Computed values

| Formula | Symmetry | Case | Theory | Result |
|---|---|---|---|---|
| GaAl5P3As3 | P3m1, No. 156 | - | WC | calculated widest gap near the Fermi level 1.091 eV; calculated gap between filled and empty levels 1.091 eV |
| ordered Ge0.5Si0.5O2 | Cmmm, No. 65 | (010) surface plane, 12.3 Å thick | DFT (PBEsol) | electron affinity 5.44 eV |